Calculated properties

We ran r²SCAN on the YCu$_{4}$Si$_{2}$ (041) surface in #65 (remark: on (041), next to Cu) and found that its DFT-r2SCAN reaction barrier for H$_{2}$ dissociation from the adsorbed molecular precursor is 0.51 eV, its r2SCAN activation energy for H$_{2}$ dissociation from the gas phase is 0.319 eV and its DFT-r2SCAN transition-state energy for bond cleavage in H$_{2}$ is 0.32 eV.

We ran r²SCAN on the BaCu$_{2}$GeS$_{4}$ (10$\bar{1}$4) surface in #152 (remark: on (10−14), next to Cu and S) and found that its DFT-r2SCAN reaction barrier for H$_{2}$ dissociation from the adsorbed molecular precursor is 0.73 eV, its r2SCAN activation energy for H$_{2}$ dissociation from the gas phase is 0.635 eV and its DFT-r2SCAN transition-state energy for bond cleavage in H$_{2}$ is 0.63 eV.

We ran r²SCAN on the tetragonal LaVO$_{4}$ (100) surface in #141 (remark: on (100), nearest to La and O) and found that its DFT-r2SCAN reaction barrier for H$_{2}$ dissociation from the adsorbed molecular precursor is 1.76 eV, its r2SCAN activation energy for H$_{2}$ dissociation from the gas phase is 1.654 eV, its H$_{2}$ dissociated-state energy with the fragments next to each other (r2SCAN meta-GGA) is 1.39 eV and its DFT-r2SCAN transition-state energy for bond cleavage in H$_{2}$ is 1.65 eV.

We ran r²SCAN on the AgCuZnSnSe$_{4}$ (101) surface in #82 (remark: on the Se side of (101), next to Se and Zn) and found that its DFT-r2SCAN reaction barrier for H$_{2}$ dissociation from the adsorbed molecular precursor is 0.90 eV, its r2SCAN activation energy for H$_{2}$ dissociation from the gas phase is 0.837 eV, its H$_{2}$ dissociated-state energy with the fragments next to each other (r2SCAN meta-GGA) is 0.74 eV and its DFT-r2SCAN transition-state energy for bond cleavage in H$_{2}$ is 0.84 eV.

When the stannite CuZn$_{2}$GaSe$_{4}$ (102) surface is calculated with r²SCAN (remark: on (102), next to Ga and Se), the DFT-r2SCAN reaction barrier for H$_{2}$ dissociation from the adsorbed molecular precursor is 0.96 eV, the r2SCAN activation energy for H$_{2}$ dissociation from the gas phase is 0.904 eV, the H$_{2}$ dissociated-state energy with the fragments next to each other (r2SCAN meta-GGA) is 0.14 eV and the DFT-r2SCAN transition-state energy for bond cleavage in H$_{2}$ is 0.90 eV.

We ran r²SCAN on the Ca$_{2}$MnAlO$_{5}$ (010) surface in #46 (remark: on (010), nearest to Al and O) and found that its DFT-r2SCAN reaction barrier for H$_{2}$ dissociation from the adsorbed molecular precursor is 0.29 eV, its r2SCAN activation energy for H$_{2}$ dissociation from the gas phase is 0.13 eV and its DFT-r2SCAN transition-state energy for bond cleavage in H$_{2}$ is 0.13 eV.

When the (0001) surface of Zr4AlN2 in P63/mmc is calculated with r²SCAN (remark: on (0001), next to Zr), the DFT-r2SCAN reaction barrier for H$_{2}$ dissociation from the adsorbed molecular precursor is 0.02 eV, the DFT-r2SCAN transition-state energy for bond cleavage in H$_{2}$ is -0.36 eV and the H$_{2}$ dissociated-state energy with the fragments next to each other (r2SCAN meta-GGA) is -2.26 eV.

We ran r²SCAN on the Ba$_{2}$RuO$_{3}$ (001) surface in #71 (remark: on (001), next to Ba and O) and found that its DFT-r2SCAN reaction barrier for H$_{2}$ dissociation from the adsorbed molecular precursor is 0.14 eV, its r2SCAN activation energy for H$_{2}$ dissociation from the gas phase is 0.008 eV, its H$_{2}$ dissociated-state energy with the fragments next to each other (r2SCAN meta-GGA) is -0.13 eV and its DFT-r2SCAN transition-state energy for bond cleavage in H$_{2}$ is 0.01 eV.

When the (103) surface of Ba2BiF2 in I4/mmm is calculated with r²SCAN (remark: on (103), next to Ba and Bi), the DFT-r2SCAN reaction barrier for H$_{2}$ dissociation from the adsorbed molecular precursor is 0.49 eV, the r2SCAN activation energy for H$_{2}$ dissociation from the gas phase is 0.403 eV and the DFT-r2SCAN transition-state energy for bond cleavage in H$_{2}$ is 0.40 eV.

When the Sc$_{4}$SnO (20$\bar{1}$) surface in #15 is calculated with r²SCAN (remark: on (20−1), next to Sc), the DFT-r2SCAN reaction barrier for H$_{2}$ dissociation from the adsorbed molecular precursor is 0.08 eV, the H$_{2}$ dissociated-state energy with the fragments next to each other (r2SCAN meta-GGA) is -2.32 eV and the DFT-r2SCAN transition-state energy for bond cleavage in H$_{2}$ is -0.14 eV.

We ran r²SCAN on the (001) surface of HfMoNi6 in Pmm2 (remark: on the second side of (001), next to Ni) and found that its DFT-r2SCAN reaction barrier for H$_{2}$ dissociation from the adsorbed molecular precursor is 0.01 eV and its DFT-r2SCAN transition-state energy for bond cleavage in H$_{2}$ is -0.58 eV.

When the Hf$_{4}$N$_{5}$ (001) surface in #87 is calculated with r²SCAN (remark: on (001), next to Hf and N), the DFT-r2SCAN reaction barrier for H$_{2}$ dissociation from the adsorbed molecular precursor is 0.48 eV, the r2SCAN activation energy for H$_{2}$ dissociation from the gas phase is 0.363 eV, the H$_{2}$ dissociated-state energy with the fragments next to each other (r2SCAN meta-GGA) is -0.13 eV and the DFT-r2SCAN transition-state energy for bond cleavage in H$_{2}$ is 0.36 eV.

When the Sc$_{3}$Sb$_{2}$Se (010) surface in #71 is calculated with r²SCAN (remark: on (010), next to Sc), the DFT-r2SCAN reaction barrier for H$_{2}$ dissociation from the adsorbed molecular precursor is 1.30 eV and the r2SCAN activation energy for H$_{2}$ dissociation from the gas phase is 1.12 eV.

We ran r²SCAN on the (001) surface of ZrVGe in I4/mmm (remark: on (001), next to Zr) and found that its DFT-r2SCAN reaction barrier for H$_{2}$ dissociation from the adsorbed molecular precursor is 0.21 eV, its H$_{2}$ dissociated-state energy with the fragments next to each other (r2SCAN meta-GGA) is -0.80 eV and its DFT-r2SCAN transition-state energy for bond cleavage in H$_{2}$ is -0.09 eV.

We ran r²SCAN on the (010) surface of Cu2MgSiTe3Se in Cm (remark: on (010), next to Cu) and found that its DFT-r2SCAN reaction barrier for H$_{2}$ dissociation from the adsorbed molecular precursor is 0.64 eV, its r2SCAN activation energy for H$_{2}$ dissociation from the gas phase is 0.534 eV and its DFT-r2SCAN transition-state energy for bond cleavage in H$_{2}$ is 0.53 eV.

When the CuCdGaS$_{3}$ (010) surface in #8 is calculated with r²SCAN (remark: on (010), next to Ga and S), the DFT-r2SCAN reaction barrier for H$_{2}$ dissociation from the adsorbed molecular precursor is 0.82 eV, the r2SCAN activation energy for H$_{2}$ dissociation from the gas phase is 0.756 eV, the H$_{2}$ dissociated-state energy with the fragments next to each other (r2SCAN meta-GGA) is 0.06 eV and the DFT-r2SCAN transition-state energy for bond cleavage in H$_{2}$ is 0.76 eV.

When the CdInAsS (11$\bar{2}$0) surface in #160 is calculated with r²SCAN (remark: on (11−20), next to As and In), the DFT-r2SCAN reaction barrier for H$_{2}$ dissociation from the adsorbed molecular precursor is 1.09 eV, the r2SCAN activation energy for H$_{2}$ dissociation from the gas phase is 1.038 eV, the H$_{2}$ dissociated-state energy with the fragments next to each other (r2SCAN meta-GGA) is 0.06 eV and the DFT-r2SCAN transition-state energy for bond cleavage in H$_{2}$ is 1.04 eV.

When the Ti$_{2}$InN MAX phase (10$\bar{1}$0) surface is calculated with r²SCAN (remark: on (10−10), next to Ti), the DFT-r2SCAN reaction barrier for H$_{2}$ dissociation from the adsorbed molecular precursor is 0.26 eV and the DFT-r2SCAN transition-state energy for bond cleavage in H$_{2}$ is 0.00 eV.

We ran r²SCAN on the A15 Ta$_{3}$Au (111) surface in #223 (remark: on (111), nearest to Au and Ta) and found that its DFT-r2SCAN reaction barrier for H$_{2}$ dissociation from the adsorbed molecular precursor is 0.25 eV and its DFT-r2SCAN transition-state energy for bond cleavage in H$_{2}$ is -0.28 eV.

We ran r²SCAN on the Dy$_{2}$Pd$_{2}$Ge$_{3}$ (112) surface in #63 (remark: on (112), next to Dy and Pd) and found that its DFT-r2SCAN reaction barrier for H$_{2}$ dissociation from the adsorbed molecular precursor is 0.28 eV, its r2SCAN activation energy for H$_{2}$ dissociation from the gas phase is 0.062 eV, its H$_{2}$ dissociated-state energy with the fragments next to each other (r2SCAN meta-GGA) is -0.39 eV and its DFT-r2SCAN transition-state energy for bond cleavage in H$_{2}$ is 0.06 eV.

We ran r²SCAN on the (11-21) surface of TmMgAu in P-62m (remark: on the TmAu side of (11−21), next to Tm) and found that its DFT-r2SCAN reaction barrier for H$_{2}$ dissociation from the adsorbed molecular precursor is 0.07 eV and its DFT-r2SCAN transition-state energy for bond cleavage in H$_{2}$ is -0.08 eV.

When the (1110) surface of MgHg4Te5 in I-4m2 is calculated with r²SCAN (remark: on (1 1 10), next to Hg and Te), the DFT-r2SCAN reaction barrier for H$_{2}$ dissociation from the adsorbed molecular precursor is 1.44 eV, the r2SCAN activation energy for H$_{2}$ dissociation from the gas phase is 1.359 eV, the H$_{2}$ dissociated-state energy with the fragments next to each other (r2SCAN meta-GGA) is 0.85 eV and the DFT-r2SCAN transition-state energy for bond cleavage in H$_{2}$ is 1.36 eV.

We ran r²SCAN on the Y$_{2}$HfN$_{3}$ (010) surface in #71 (remark: on (010), next to N and Y) and found that its DFT-r2SCAN reaction barrier for H$_{2}$ dissociation from the adsorbed molecular precursor is 0.37 eV, its r2SCAN activation energy for H$_{2}$ dissociation from the gas phase is 0.261 eV, its H$_{2}$ dissociated-state energy with the fragments next to each other (r2SCAN meta-GGA) is -0.10 eV and its DFT-r2SCAN transition-state energy for bond cleavage in H$_{2}$ is 0.26 eV.

When the CoTh$_{3}$Te$_{2}$ (010) surface in #63 is calculated with r²SCAN (remark: on the Th side of (010), next to Th), the DFT-r2SCAN reaction barrier for H$_{2}$ dissociation from the adsorbed molecular precursor is 0.03 eV and the DFT-r2SCAN transition-state energy for bond cleavage in H$_{2}$ is -0.07 eV.

We ran r²SCAN on the Gd$_{2}$MnAl$_{4}$Si$_{2}$ (001) surface in #139 (remark: on (001), next to Gd and Si) and found that its DFT-r2SCAN reaction barrier for H$_{2}$ dissociation from the adsorbed molecular precursor is 0.86 eV, its r2SCAN activation energy for H$_{2}$ dissociation from the gas phase is 0.767 eV, its H$_{2}$ dissociated-state energy with the fragments next to each other (r2SCAN meta-GGA) is 0.31 eV and its DFT-r2SCAN transition-state energy for bond cleavage in H$_{2}$ is 0.77 eV.

We ran r²SCAN on the NbPd$_{6}$Ag (001) surface in #123 (remark: on the PdAg side of (001), next to Pd) and found that its DFT-r2SCAN reaction barrier for H$_{2}$ dissociation from the adsorbed molecular precursor is 0.20 eV and its DFT-r2SCAN transition-state energy for bond cleavage in H$_{2}$ is -0.16 eV.

We ran r²SCAN on the YbMg$_{2}$Bi$_{2}$ (11$\bar{2}$1) surface in #164 (remark: on (11−21), next to Bi, Mg and Yb) and found that its DFT-r2SCAN reaction barrier for H$_{2}$ dissociation from the adsorbed molecular precursor is 0.44 eV, its r2SCAN activation energy for H$_{2}$ dissociation from the gas phase is 0.285 eV, its H$_{2}$ dissociated-state energy with the fragments next to each other (r2SCAN meta-GGA) is -0.66 eV and its DFT-r2SCAN transition-state energy for bond cleavage in H$_{2}$ is 0.28 eV.

When the (130) surface of Y6SnS4 in Cmcm is calculated with r²SCAN (remark: on (130), next to Y), the DFT-r2SCAN reaction barrier for H$_{2}$ dissociation from the adsorbed molecular precursor is 0.07 eV, the H$_{2}$ dissociated-state energy with the fragments next to each other (r2SCAN meta-GGA) is -1.17 eV and the DFT-r2SCAN transition-state energy for bond cleavage in H$_{2}$ is -0.13 eV.

When the Y$_{4}$Ge$_{3}$ (211) surface in #220 is calculated with r²SCAN (remark: on the first side of (211), next to Ge and Y), the DFT-r2SCAN reaction barrier for H$_{2}$ dissociation from the adsorbed molecular precursor is 0.14 eV, the H$_{2}$ dissociated-state energy with the fragments next to each other (r2SCAN meta-GGA) is -0.41 eV and the DFT-r2SCAN transition-state energy for bond cleavage in H$_{2}$ is -0.03 eV.

We ran r²SCAN on the Gd$_{4}$Ni$_{3}$C$_{5}$ (001) surface in #12 (remark: on (001), next to Gd) and found that its DFT-r2SCAN reaction barrier for H$_{2}$ dissociation from the adsorbed molecular precursor is 0.16 eV and its DFT-r2SCAN transition-state energy for bond cleavage in H$_{2}$ is -0.08 eV.

We ran r²SCAN on the Pr$_{2}$ZnBi$_{4}$ (001) surface in #115 (remark: on the Pr side of (001), next to Bi and Pr) and found that its DFT-r2SCAN reaction barrier for H$_{2}$ dissociation from the adsorbed molecular precursor is 1.37 eV, its r2SCAN activation energy for H$_{2}$ dissociation from the gas phase is 1.276 eV and its DFT-r2SCAN transition-state energy for bond cleavage in H$_{2}$ is 1.28 eV.

We ran r²SCAN on the AgCuZnSiTe$_{4}$ (110) surface in #82 (remark: on (110), next to Cu) and found that its DFT-r2SCAN reaction barrier for H$_{2}$ dissociation from the adsorbed molecular precursor is 0.68 eV, its r2SCAN activation energy for H$_{2}$ dissociation from the gas phase is 0.615 eV and its DFT-r2SCAN transition-state energy for bond cleavage in H$_{2}$ is 0.62 eV.